Ru(EtCp)2 adsorbed on bare Ti(0001), coverage 0.84 per nm², intact | r²SCAN+rVV10 (remark: partly dissociated, with a bond stretched by over 18%; may include a change of the slab's magnetic state; the slab's magnetism is unchecked; the slab's magnetism is probably much exaggerated; at best metastable, as a reacted form is lower in r2SCAN+rVV10) | shortest bond from adsorbate Ru to surface Ti: 2.37 Å | largest change in Ru-C bond length on adsorption: 1.887 Å | largest change in C-C bond length on adsorption: 0.157 Å | largest change in C-H bond length on adsorption: 0.050 Å